Task: estimate the r2SCAN+rVV10 result for polar orthorhombic HfO2 (S.G. 29, Pca21), 3.12% O site vacancies, uncompensated (monodomain (001) epilayer, biaxial strain ε∥ = -2%, Hf32O62 cell, longest lattice axis as 1, direction of P from the fluorite parent as 3) (remark: not checked against measurements).
Answer: 33 component of the piezoelectric stress tensor e -1.12 C/m2, 31 component of the piezoelectric stress tensor e -0.88 C/m2, 32 component of the piezoelectric stress tensor e -1.49 C/m2, 15 component of the piezoelectric stress tensor e -0.02 C/m2 and 24 component of the piezoelectric stress tensor e 0.79 C/m2

Task: estimate the r2SCAN+rVV10 result for wurtzite Al0.75Sc0.25N doped with O (6.25% of anion sites), charge-compensated by cation vacancies (2.08% of cation sites) (single-domain (0001) epitaxial film, +3% biaxial strain, alloy modeled by one Al35Sc12N45O3 SQS) (remark: not checked against measurements).
Answer: 33 component of the piezoelectric stress tensor e 2.90 C/m2, 31 component of the piezoelectric stress tensor e -0.53 C/m2, 15 component of the piezoelectric stress tensor e -0.09 C/m2 and effective piezoelectric stress coefficient e31,f of a clamped film -2.44 C/m2

Q: What does r²SCAN give for polar orthorhombic (Pca21) Hf0.75Zr0.25O2 (stress-free, one quasi-random Hf24Zr8O64 cell, single domain, axis 1 the long one and 3 along the polarization as counted from fluorite) (remark: not checked against measurements)?
A: The 33 component of the piezoelectric stress tensor e is -1.32 C/m2, the 31 component of the piezoelectric stress tensor e is -1.84 C/m2, the 32 component of the piezoelectric stress tensor e is -1.55 C/m2, the 15 component of the piezoelectric stress tensor e is -0.29 C/m2 and the 24 component of the piezoelectric stress tensor e is 0.66 C/m2.

Q: What does r2SCAN+rVV10 give for wurtzite ZnO with Hf on 2.08% of the cation sites and compensating vacancies on 2.08% of the cation sites (stress-free, one quasi-random Zn46HfO48 cell, single domain) (remark: not checked against measurements)?
A: The 33 component of the piezoelectric stress tensor e is 1.58 C/m2, the 31 component of the piezoelectric stress tensor e is -0.57 C/m2, the 15 component of the piezoelectric stress tensor e is -0.49 C/m2 and the effective piezoelectric stress coefficient e31,f of a clamped film is -1.49 C/m2.

Q: What does GGA-PBEsol give for polar orthorhombic ZrO2 containing Si on 3.12% of cation sites and uncompensated V_O on 1.56% of O sites (zero external stress, one Zr31SiO63 SQS supercell, one domain, index 1 for the long axis and 3 for the polar axis, pointing along P relative to fluorite) (remark: not checked against measurements)?
A: The 33 component of the piezoelectric stress tensor e is -1.70 C/m2, the 31 component of the piezoelectric stress tensor e is -1.36 C/m2, the 32 component of the piezoelectric stress tensor e is -1.51 C/m2, the 15 component of the piezoelectric stress tensor e is -0.25 C/m2 and the 24 component of the piezoelectric stress tensor e is 0.95 C/m2.

Task: estimate the r²SCAN result for wurtzite GaN doped with 8.33% Y on the cation sites (single-domain, fully relaxed Ga44Y4N48 supercell, one special quasi-random structure) (remark: not checked against measurements).
Answer: 33 component of the piezoelectric stress tensor e 1.06 C/m2, 31 component of the piezoelectric stress tensor e -0.48 C/m2, 15 component of the piezoelectric stress tensor e -0.29 C/m2 and effective piezoelectric stress coefficient e31,f of a clamped film -0.82 C/m2

Task: estimate the LDA result for Sc-substituted polar orthorhombic Hf0.5Zr0.5O2 with Sc on 12.5% of cation sites and 3.12% of the O sites vacant to compensate it (zero external stress, one Hf14Zr14Sc4O62 SQS supercell, one domain, index 1 for the long axis and 3 for the polar axis, pointing along P relative to fluorite) (remark: not checked against measurements; the polar phase is strongly distorted; functionals disagree widely).
Answer: 33 component of the piezoelectric stress tensor e -0.12 C/m2

Task: estimate the LDA result for Be-substituted polar orthorhombic ZrO2 with Be on 3.12% of cation sites and 1.56% of the O sites vacant to compensate it (one Zr31BeO63 quasi-random supercell as a single-domain (111) film, equibiaxial strain of +2%, Voigt axes set with 1 on the long axis and 3 on the polarization vector counted from the fluorite structure) (remark: not checked against measurements).
Answer: 33 component of the piezoelectric stress tensor e -2.16 C/m2, 31 component of the piezoelectric stress tensor e -1.46 C/m2, 32 component of the piezoelectric stress tensor e -2.00 C/m2, 15 component of the piezoelectric stress tensor e 0.02 C/m2 and 24 component of the piezoelectric stress tensor e 0.86 C/m2

Task: estimate the GGA-PBEsol result for wurtzite ZnO with Na on 4.17% of the cation sites and compensating vacancies on 2.08% of the O sites (stress-free, one quasi-random Zn46Na2O47 cell, single domain) (remark: not checked against measurements).
Answer: 33 component of the piezoelectric stress tensor e 1.23 C/m2, 31 component of the piezoelectric stress tensor e -0.62 C/m2, 15 component of the piezoelectric stress tensor e -0.47 C/m2 and effective piezoelectric stress coefficient e31,f of a clamped film -1.26 C/m2

Task: estimate the HSE06 result for orthorhombic Pca2_1 Hf0.5Zr0.5O2 with La and Al on 6.25% and 6.25% of the cation sites and compensating V_O on 3.12% of the O sites (zero external stress, one Hf14Zr14La2Al2O62 SQS supercell, one domain, index 1 for the long axis and 3 for the polar axis, pointing along P relative to fluorite) (remark: not checked against measurements; the polar phase is strongly distorted).
Answer: 33 component of the piezoelectric stress tensor e -1.46 C/m2, 31 component of the piezoelectric stress tensor e -1.15 C/m2, 32 component of the piezoelectric stress tensor e -1.57 C/m2, 15 component of the piezoelectric stress tensor e -0.19 C/m2 and 24 component of the piezoelectric stress tensor e 0.77 C/m2

Q: What does GGA-PBEsol give for wurtzite AlN doped with 25% La on the cation sites (single-domain, fully relaxed Al36La12N48 supercell, one special quasi-random structure) (remark: not checked against measurements)?
A: The 33 component of the piezoelectric stress tensor e is 1.25 C/m2, the 31 component of the piezoelectric stress tensor e is -0.76 C/m2, the 15 component of the piezoelectric stress tensor e is -0.64 C/m2 and the effective piezoelectric stress coefficient e31,f of a clamped film is -1.24 C/m2.

Q: What does GGA-PBEsol give for La-doped wurtzite Zn0.67Mg0.33O with La on 8.33% of cation sites and charge-compensating vacancies on 4.17% of cation sites (single-domain, fully relaxed Zn26Mg16La4O48 supercell, one special quasi-random structure) (remark: not checked against measurements)?
A: The 33 component of the piezoelectric stress tensor e is 1.64 C/m2, the 31 component of the piezoelectric stress tensor e is -0.54 C/m2, the 15 component of the piezoelectric stress tensor e is -0.85 C/m2 and the effective piezoelectric stress coefficient e31,f of a clamped film is -1.42 C/m2.

Q: What does LDA give for Mg-Hf co-doped wurtzite AlN with 8.33% Mg and 8.33% Hf on the cation sites (single-domain (0001) epitaxial film, +2% biaxial strain, alloy modeled by one Al40Mg4Hf4N48 SQS) (remark: not checked against measurements)?
A: The 33 component of the piezoelectric stress tensor e is 2.67 C/m2, the 31 component of the piezoelectric stress tensor e is -0.65 C/m2, the 15 component of the piezoelectric stress tensor e is -0.21 C/m2 and the effective piezoelectric stress coefficient e31,f of a clamped film is -2.06 C/m2.

Task: estimate the r²SCAN result for 12.5% Ce-substituted polar orthorhombic ZrO2 (space group Pca21), clustered dopant configuration (at zero stress, Zr28Ce4O64 supercell without domain walls, tensor axes: 1 long axis, 3 along P (P = 0 in fluorite)) (remark: not checked against measurements).
Answer: 33 component of the piezoelectric stress tensor e -1.57 C/m2, 31 component of the piezoelectric stress tensor e -1.77 C/m2, 32 component of the piezoelectric stress tensor e -1.83 C/m2, 15 component of the piezoelectric stress tensor e -0.22 C/m2 and 24 component of the piezoelectric stress tensor e 0.72 C/m2

Task: estimate the r2SCAN+rVV10 result for cation–anion codoped Pca2₁ HfO2 (V on 6.25% of cation sites, N on 3.12% of anion sites) (zero external stress, one Hf30V2O62N2 SQS supercell, one domain, index 1 for the long axis and 3 for the polar axis, pointing along P relative to fluorite) (remark: not checked against measurements).
Answer: 33 component of the piezoelectric stress tensor e -1.71 C/m2, 31 component of the piezoelectric stress tensor e -2.75 C/m2, 32 component of the piezoelectric stress tensor e -2.00 C/m2, 15 component of the piezoelectric stress tensor e -0.51 C/m2 and 24 component of the piezoelectric stress tensor e 0.56 C/m2

Task: estimate the r2SCAN+rVV10 result for polar o-phase ZrO2 (Pca2_1) doped with Y on 6.25% of cation sites, with 1.56% of the O sites vacant for charge compensation and a further 3.12% vacant uncompensated (zero external stress, one Zr30Y2O61 SQS supercell, one domain, index 1 for the long axis and 3 for the polar axis, pointing along P relative to fluorite) (remark: not checked against measurements).
Answer: 33 component of the piezoelectric stress tensor e -1.70 C/m2, 31 component of the piezoelectric stress tensor e -1.02 C/m2, 32 component of the piezoelectric stress tensor e -1.56 C/m2, 15 component of the piezoelectric stress tensor e -0.12 C/m2 and 24 component of the piezoelectric stress tensor e 0.71 C/m2

Q: What does HSE06 give for wurtzite Al0.67Sc0.33N with B on 8.33% of the cation sites (stress-free, one quasi-random Al28Sc16B4N48 cell, single domain) (remark: not checked against measurements)?
A: The 33 component of the piezoelectric stress tensor e is 2.17 C/m2, the 31 component of the piezoelectric stress tensor e is -0.76 C/m2, the 15 component of the piezoelectric stress tensor e is -0.24 C/m2 and the effective piezoelectric stress coefficient e31,f of a clamped film is -2.16 C/m2.

Task: estimate the r²SCAN result for wurtzite AlN with In on 16.7% of the cation sites ((0001) film at -2% biaxial strain, one quasi-random Al40In8N48 cell, single domain) (remark: not checked against measurements).
Answer: 33 component of the piezoelectric stress tensor e 1.01 C/m2, 31 component of the piezoelectric stress tensor e -0.70 C/m2, 15 component of the piezoelectric stress tensor e -0.47 C/m2 and effective piezoelectric stress coefficient e31,f of a clamped film -0.96 C/m2

Q: What does GGA-PBEsol give for B-Gd co-doped wurtzite AlN with 16.7% B and 16.7% Gd on the cation sites (single-domain, fully relaxed Al32B8Gd8N48 supercell, one special quasi-random structure) (remark: not checked against measurements)?
A: The 33 component of the piezoelectric stress tensor e is 1.82 C/m2, the 31 component of the piezoelectric stress tensor e is -0.47 C/m2, the 15 component of the piezoelectric stress tensor e is -0.40 C/m2 and the effective piezoelectric stress coefficient e31,f of a clamped film is -1.20 C/m2.

Q: What does r2SCAN+rVV10 give for Sc-substituted polar orthorhombic Hf0.5Zr0.5O2 with Sc on 6.25% of cation sites and 1.56% of the O sites vacant to compensate it (one Hf15Zr15Sc2O63 quasi-random supercell as a single-domain (111) film, equibiaxial strain of +2%, Voigt axes set with 1 on the long axis and 3 on the polarization vector counted from the fluorite structure) (remark: not checked against measurements)?
A: The 33 component of the piezoelectric stress tensor e is -1.22 C/m2, the 31 component of the piezoelectric stress tensor e is -2.20 C/m2, the 32 component of the piezoelectric stress tensor e is -1.76 C/m2, the 15 component of the piezoelectric stress tensor e is -0.32 C/m2 and the 24 component of the piezoelectric stress tensor e is 0.72 C/m2.

Q: What does LDA give for wurtzite ZnO doped with 25% Be on the cation sites (single-domain (0001) epitaxial film, -3% biaxial strain, alloy modeled by one Zn36Be12O48 SQS) (remark: not checked against measurements; functionals disagree widely)?
A: The 33 component of the piezoelectric stress tensor e is 0.68 C/m2.

Task: estimate the r2SCAN+rVV10 result for Ba-substituted polar orthorhombic Hf0.5Zr0.5O2 with Ba on 3.12% of cation sites and 1.56% of the O sites vacant to compensate it (one Zr16Hf15BaO63 quasi-random supercell as a single-domain (111) film, equibiaxial strain of -1%, Voigt axes set with 1 on the long axis and 3 on the polarization vector counted from the fluorite structure) (remark: not checked against measurements).
Answer: 33 component of the piezoelectric stress tensor e -1.78 C/m2, 31 component of the piezoelectric stress tensor e -1.39 C/m2, 32 component of the piezoelectric stress tensor e -1.87 C/m2, 15 component of the piezoelectric stress tensor e -0.20 C/m2 and 24 component of the piezoelectric stress tensor e 0.62 C/m2

Q: What does LDA give for wurtzite AlN with In on 33.3% of the cation sites ((0001) film at -3% biaxial strain, one quasi-random Al32In16N48 cell, single domain) (remark: not checked against measurements)?
A: The 33 component of the piezoelectric stress tensor e is 0.91 C/m2, the 31 component of the piezoelectric stress tensor e is -0.81 C/m2, the 15 component of the piezoelectric stress tensor e is -0.61 C/m2 and the effective piezoelectric stress coefficient e31,f of a clamped film is -1.08 C/m2.

Q: What does GGA-PBEsol give for Y-substituted polar orthorhombic Hf0.5Zr0.5O2 with Y on 12.5% of cation sites and 3.12% of the O sites vacant to compensate it (one Hf14Zr14Y4O62 quasi-random supercell as a single-domain (001) film, equibiaxial strain of -2%, Voigt axes set with 1 on the long axis and 3 on the polarization vector counted from the fluorite structure) (remark: not checked against measurements)?
A: The 33 component of the piezoelectric stress tensor e is -0.14 C/m2, the 31 component of the piezoelectric stress tensor e is 0.69 C/m2, the 32 component of the piezoelectric stress tensor e is -1.35 C/m2, the 15 component of the piezoelectric stress tensor e is 0.41 C/m2 and the 24 component of the piezoelectric stress tensor e is 0.96 C/m2.

Q: What does r2SCAN+rVV10 give for Ga-substituted polar orthorhombic ZrO2 with Ga on 6.25% of cation sites and 1.56% of the O sites vacant to compensate it (one Zr30Ga2O63 quasi-random supercell as a single-domain (111) film, equibiaxial strain of -1%, Voigt axes set with 1 on the long axis and 3 on the polarization vector counted from the fluorite structure) (remark: not checked against measurements; the polar phase is strongly distorted; functionals disagree widely)?
A: The 33 component of the piezoelectric stress tensor e is -1.68 C/m2.

Q: What does GGA-PBEsol give for wurtzite AlN doped with 25% Sc on the cation sites (single-domain (0001) epitaxial film, +3% biaxial strain, alloy modeled by one Al36Sc12N48 SQS) (remark: not checked against measurements)?
A: The 33 component of the piezoelectric stress tensor e is 3.52 C/m2, the 31 component of the piezoelectric stress tensor e is -0.70 C/m2, the 15 component of the piezoelectric stress tensor e is -0.10 C/m2 and the effective piezoelectric stress coefficient e31,f of a clamped film is -3.74 C/m2.

Task: estimate the LDA result for wurtzite-type Al0.67Sc0.33N substituted with beryllium on 12.5% of the cation sites and compensating nitrogen vacancies on 4.17% of the nitrogen sites (single-domain, fully relaxed Al26Sc16Be6N46 supercell, one special quasi-random structure) (remark: not checked against measurements).
Answer: 33 component of the piezoelectric stress tensor e 3.14 C/m2, 31 component of the piezoelectric stress tensor e -0.62 C/m2, 15 component of the piezoelectric stress tensor e -0.16 C/m2 and effective piezoelectric stress coefficient e31,f of a clamped film -3.09 C/m2

Task: estimate the LDA result for polar orthorhombic (Pca21) ZrO2 with Gd on 6.25% of the cation sites, Sc on 6.25% of the cation sites and compensating vacancies on 3.12% of the O sites (stress-free, one quasi-random Zr28Gd2Sc2O62 cell, single domain, axis 1 the long one and 3 along the polarization as counted from fluorite) (remark: not checked against measurements; a more distorted form of the stress-free polar phase is lower).
Answer: 33 component of the piezoelectric stress tensor e -1.25 C/m2, 31 component of the piezoelectric stress tensor e 0.83 C/m2, 32 component of the piezoelectric stress tensor e -1.54 C/m2, 15 component of the piezoelectric stress tensor e 0.14 C/m2 and 24 component of the piezoelectric stress tensor e 0.92 C/m2

Q: What does GGA-PBEsol give for polar orthorhombic (Pca21) Hf0.5Zr0.5O2 with Sm on 18.8% of the cation sites and compensating vacancies on 4.69% of the O sites (stress-free, one quasi-random Hf13Zr13Sm6O61 cell, single domain, axis 1 the long one and 3 along the polarization as counted from fluorite) (remark: not checked against measurements; the polar phase is strongly distorted; a more distorted form of the stress-free polar phase is lower)?
A: The 33 component of the piezoelectric stress tensor e is -0.57 C/m2, the 31 component of the piezoelectric stress tensor e is 0.44 C/m2, the 32 component of the piezoelectric stress tensor e is -0.39 C/m2, the 15 component of the piezoelectric stress tensor e is 0.10 C/m2 and the 24 component of the piezoelectric stress tensor e is 0.68 C/m2.

Task: estimate the r²SCAN result for wurtzite GaN with Mg on 25% of the cation sites and Nb on 12.5% of the cation sites (stress-free, one quasi-random Ga30Mg12Nb6N48 cell, single domain) (remark: not checked against measurements).
Answer: 33 component of the piezoelectric stress tensor e 1.18 C/m2, 31 component of the piezoelectric stress tensor e -0.38 C/m2, 15 component of the piezoelectric stress tensor e -0.22 C/m2 and effective piezoelectric stress coefficient e31,f of a clamped film -0.83 C/m2

Q: What does LDA give for cation-codoped polar orthorhombic HfO2 containing In (3.12% of cation sites) and Ta (3.12% of cation sites) (zero external stress, one Hf30InTaO64 SQS supercell, one domain, index 1 for the long axis and 3 for the polar axis, pointing along P relative to fluorite) (remark: not checked against measurements)?
A: The 33 component of the piezoelectric stress tensor e is -1.47 C/m2, the 31 component of the piezoelectric stress tensor e is -1.37 C/m2, the 32 component of the piezoelectric stress tensor e is -1.36 C/m2, the 15 component of the piezoelectric stress tensor e is -0.17 C/m2 and the 24 component of the piezoelectric stress tensor e is 0.70 C/m2.

Q: What does r2SCAN+rVV10 give for polar orthorhombic Hf0.5Zr0.5O2 (S.G. 29, Pca21), 1.56% O site vacancies, uncompensated (one Hf16Zr16O63 quasi-random supercell as a single-domain (001) film, equibiaxial strain of -2%, Voigt axes set with 1 on the long axis and 3 on the polarization vector counted from the fluorite structure) (remark: not checked against measurements)?
A: The 33 component of the piezoelectric stress tensor e is -1.10 C/m2, the 31 component of the piezoelectric stress tensor e is -0.87 C/m2, the 32 component of the piezoelectric stress tensor e is -1.70 C/m2, the 15 component of the piezoelectric stress tensor e is -0.04 C/m2 and the 24 component of the piezoelectric stress tensor e is 0.81 C/m2.